1. SiCl₃F adsorbed on tetragonal MoSi₂(110) with mixed Mo/Si termination: detailed balance with unit sticking on rev-vdW-DF2 (remark: this method missed its lab check on binding energies) log10 of the rate constant for desorption in s⁻¹ at 200 °C -1.9, log10 of the rate constant for desorption in s⁻¹ at 300 °C 1.2, log10 of the rate constant for desorption in s⁻¹ at 400 °C 3.4
2. CH₃CH(CH₃)CH₂CH(CH₃)CH₃ adsorbed on the Ru (0001) facet: detailed balance with unit sticking on rev-vdW-DF2 (remark: this method missed its lab check on binding energies) log10 of the rate constant for desorption in s⁻¹ at 200 °C 8.3, log10 of the rate constant for desorption in s⁻¹ at 300 °C 9.6, log10 of the rate constant for desorption in s⁻¹ at 400 °C 10.6
3. C₂H₄ adsorbed on the Mo (110) facet: detailed balance with unit sticking on r²SCAN+rVV10//rev-vdW-DF2 (remark: the same calculation in rev-vdW-DF2 missed its lab check on binding energies) log10 of the rate constant for desorption in s⁻¹ at 200 °C -4.9, log10 of the rate constant for desorption in s⁻¹ at 300 °C -1.1, log10 of the rate constant for desorption in s⁻¹ at 400 °C 1.6
4. AlH₂(N(CH₃)₂) on RuAl(100), Al termination: detailed balance with unit sticking on r²SCAN+rVV10//rev-vdW-DF2 (remark: the same calculation in rev-vdW-DF2 missed its lab check on binding energies) log10 of the rate constant for desorption in s⁻¹ at 200 °C -12.4, log10 of the rate constant for desorption in s⁻¹ at 300 °C -7.0, log10 of the rate constant for desorption in s⁻¹ at 400 °C -3.3
5. CH3CHNH adsorbed on Rh(111): detailed balance with unit sticking on r²SCAN+rVV10//rev-vdW-DF2 (remark: the same calculation in rev-vdW-DF2 missed its lab check on binding energies; the slab's lower magnetic state isn't used) log10 of the rate constant for desorption in s⁻¹ at 200 °C -1.5, log10 of the rate constant for desorption in s⁻¹ at 300 °C 1.9, log10 of the rate constant for desorption in s⁻¹ at 400 °C 4.2
6. AlHI₂ adsorbed on NiAl(110) exposing both Al and Ni atoms: detailed balance with unit sticking on r²SCAN+rVV10//rev-vdW-DF2 (remark: the same calculation in rev-vdW-DF2 missed its lab check on binding energies) log10 of the rate constant for desorption in s⁻¹ at 200 °C -8.5, log10 of the rate constant for desorption in s⁻¹ at 300 °C -4.1, log10 of the rate constant for desorption in s⁻¹ at 400 °C -1.0
7. N(CH₃)₃ adsorbed on the Ni (111) facet: detailed balance with unit sticking on r²SCAN+rVV10//rev-vdW-DF2 (remark: the same calculation in rev-vdW-DF2 missed its lab check on binding energies) log10 of the rate constant for desorption in s⁻¹ at 200 °C 4.0, log10 of the rate constant for desorption in s⁻¹ at 300 °C 6.2, log10 of the rate constant for desorption in s⁻¹ at 400 °C 7.7
8. surface-bound SiFI₃ on silicon-terminated NiSi₂(111): detailed balance with unit sticking on optB88-vdW//rev-vdW-DF2 (remark: the same calculation in rev-vdW-DF2 missed its lab check on binding energies) log10 of the rate constant for desorption in s⁻¹ at 200 °C 9.4, log10 of the rate constant for desorption in s⁻¹ at 300 °C 10.7, log10 of the rate constant for desorption in s⁻¹ at 400 °C 11.6
9. HCN adsorbed on Si-terminated NbSi2(10-12): detailed balance with unit sticking on optB88-vdW//rev-vdW-DF2 (remark: the same calculation in rev-vdW-DF2 missed its lab check on binding energies) log10 of the rate constant for desorption in s⁻¹ at 200 °C -4.5, log10 of the rate constant for desorption in s⁻¹ at 300 °C -0.7, log10 of the rate constant for desorption in s⁻¹ at 400 °C 2.0
10. CH3Cl adsorbed on Al/Rh-terminated RhAl(110): detailed balance with unit sticking on optB88-vdW//rev-vdW-DF2 (remark: the same calculation in rev-vdW-DF2 missed its lab check on binding energies) log10 of the rate constant for desorption in s⁻¹ at 200 °C 10.5, log10 of the rate constant for desorption in s⁻¹ at 300 °C 11.2, log10 of the rate constant for desorption in s⁻¹ at 400 °C 11.6
11. O₂ on Ni-terminated δ-Ni₂Si(100), indexed with b < a < c: detailed balance with unit sticking on rev-vdW-DF2 (remark: this method missed its lab check on binding energies; some starts fell apart, so it may be short-lived) log10 of the rate constant for desorption in s⁻¹ at 200 °C -2.3, log10 of the rate constant for desorption in s⁻¹ at 300 °C 0.9, log10 of the rate constant for desorption in s⁻¹ at 400 °C 3.1
12. TiCpCl3 adsorbed on Al-terminated Al3Ti(110): detailed balance with unit sticking on rev-vdW-DF2 (remark: this method missed its lab check on binding energies) log10 of the rate constant for desorption in s⁻¹ at 200 °C 7.6, log10 of the rate constant for desorption in s⁻¹ at 300 °C 9.1, log10 of the rate constant for desorption in s⁻¹ at 400 °C 10.2
13. SiBr2 adsorbed on Si-terminated ZrSi2(021) (axes c < a < b): detailed balance with unit sticking on r²SCAN+rVV10//rev-vdW-DF2 (remark: the same calculation in rev-vdW-DF2 missed its lab check on binding energies; some starts fell apart, so it may be short-lived) log10 of the rate constant for desorption in s⁻¹ at 200 °C -11.6, log10 of the rate constant for desorption in s⁻¹ at 300 °C -6.6, log10 of the rate constant for desorption in s⁻¹ at 400 °C -3.2
14. BHF₂ adsorbed on the Ir (211) facet: detailed balance with unit sticking on r²SCAN+rVV10//rev-vdW-DF2 (remark: the same calculation in rev-vdW-DF2 missed its lab check on binding energies; some starts fell apart, so it may be short-lived) log10 of the rate constant for desorption in s⁻¹ at 200 °C 11.5, log10 of the rate constant for desorption in s⁻¹ at 300 °C 12.0, log10 of the rate constant for desorption in s⁻¹ at 400 °C 12.2
15. CH3CCH adsorbed on Al-terminated γ-TiAl(110): detailed balance with unit sticking on rev-vdW-DF2 (remark: this method missed its lab check on binding energies) log10 of the rate constant for desorption in s⁻¹ at 200 °C -8.5, log10 of the rate constant for desorption in s⁻¹ at 300 °C -4.0, log10 of the rate constant for desorption in s⁻¹ at 400 °C -0.8
16. SiH₃F adsorbed on CoSi(100) exposing both Co and Si atoms: detailed balance with unit sticking on RPBE//rev-vdW-DF2 (remark: the same calculation in rev-vdW-DF2 missed its lab check on binding energies; some starts fell apart, so it may be short-lived) log10 of the rate constant for desorption in s⁻¹ at 200 °C 9.7, log10 of the rate constant for desorption in s⁻¹ at 300 °C 10.8, log10 of the rate constant for desorption in s⁻¹ at 400 °C 11.5
17. atomic F adsorbed on Si/Ti-terminated C54-TiSi2(131) (axes a < b < c): detailed balance with unit sticking on rev-vdW-DF2 (remark: this method missed its lab check on binding energies) log10 of the rate constant for desorption in s⁻¹ at 200 °C -47.8, log10 of the rate constant for desorption in s⁻¹ at 300 °C -37.0, log10 of the rate constant for desorption in s⁻¹ at 400 °C -29.4
18. atomic Br adsorbate/W(110) system: detailed balance with unit sticking on optB88-vdW//rev-vdW-DF2 (remark: the same calculation in rev-vdW-DF2 missed its lab check on binding energies) log10 of the rate constant for desorption in s⁻¹ at 200 °C -26.1, log10 of the rate constant for desorption in s⁻¹ at 300 °C -19.1, log10 of the rate constant for desorption in s⁻¹ at 400 °C -14.1
19. HBr adsorbed on Al₃Sc(111) exposing both Al and Sc atoms: detailed balance with unit sticking on optB88-vdW//rev-vdW-DF2 (remark: the same calculation in rev-vdW-DF2 missed its lab check on binding energies; some starts fell apart, so it may be short-lived) log10 of the rate constant for desorption in s⁻¹ at 200 °C 10.0, log10 of the rate constant for desorption in s⁻¹ at 300 °C 10.7, log10 of the rate constant for desorption in s⁻¹ at 400 °C 11.1
20. Si-terminated IrSi(011) slab (axes b < a < c) carrying adsorbed NO: detailed balance with unit sticking on rev-vdW-DF2 (remark: this method missed its lab check on binding energies) log10 of the rate constant for desorption in s⁻¹ at 200 °C 0.6, log10 of the rate constant for desorption in s⁻¹ at 300 °C 3.5, log10 of the rate constant for desorption in s⁻¹ at 400 °C 5.5
21. BH3 adsorbed on Co(0001): detailed balance with unit sticking on r²SCAN+rVV10//rev-vdW-DF2 (remark: the same calculation in rev-vdW-DF2 missed its lab check on binding energies) log10 of the rate constant for desorption in s⁻¹ at 200 °C -9.1, log10 of the rate constant for desorption in s⁻¹ at 300 °C -4.6, log10 of the rate constant for desorption in s⁻¹ at 400 °C -1.5
22. O3 adsorbed on Cu(111): detailed balance with unit sticking on r²SCAN+rVV10//rev-vdW-DF2 (remark: the same calculation in rev-vdW-DF2 missed its lab check on binding energies; some starts fell apart, so it may be short-lived) log10 of the rate constant for desorption in s⁻¹ at 200 °C -14.6, log10 of the rate constant for desorption in s⁻¹ at 300 °C -9.1, log10 of the rate constant for desorption in s⁻¹ at 400 °C -5.3
23. CH₂NH adsorbed on TiN(100) exposing both N and Ti atoms: detailed balance with unit sticking on rev-vdW-DF2 (remark: this method missed its lab check on binding energies) log10 of the rate constant for desorption in s⁻¹ at 200 °C 6.0, log10 of the rate constant for desorption in s⁻¹ at 300 °C 7.8, log10 of the rate constant for desorption in s⁻¹ at 400 °C 9.0
24. AlH(N(CH3)2)2 adsorbed on Al-terminated θ-CuAl2(001): detailed balance with unit sticking on RPBE//rev-vdW-DF2 (remark: the same calculation in rev-vdW-DF2 missed its lab check on binding energies) log10 of the rate constant for desorption in s⁻¹ at 200 °C 7.2, log10 of the rate constant for desorption in s⁻¹ at 300 °C 9.3, log10 of the rate constant for desorption in s⁻¹ at 400 °C 10.8
25. HI adsorbed on IrAl(110) exposing both Al and Ir atoms: detailed balance with unit sticking on r²SCAN+rVV10//rev-vdW-DF2 (remark: the same calculation in rev-vdW-DF2 missed its lab check on binding energies) log10 of the rate constant for desorption in s⁻¹ at 200 °C 7.3, log10 of the rate constant for desorption in s⁻¹ at 300 °C 8.6, log10 of the rate constant for desorption in s⁻¹ at 400 °C 9.4